| formula | case | functional | remark | interatomic distance from the attacked Ge center to the leaving-group S [Å] | internuclear distance r between the attacked germanium and the nitrogen of the attacking molecule [Å] | separation of the migrating hydrogen from the molecule-derived nitrogen [Å] | distance d(S–H) between the leaving and transferred atoms [Å] |
|---|---|---|---|---|---|---|---|
| vitreous GeS$_2$ | reaction Ge-S + NH3 → Ge-NH2 + H-S of one molecule with one Ge-S bond, at one 2.42 Å Ge–S bond picked for a low product, with the attacked Ge bonded to 2 S, and the leaving S to 2 Ge at 89° to the bond, with the molecule next to it before reaction | r²SCAN+rVV10 | a learned potential made the glass | 2.44 | 2.07 | 1.02 | 2.96 |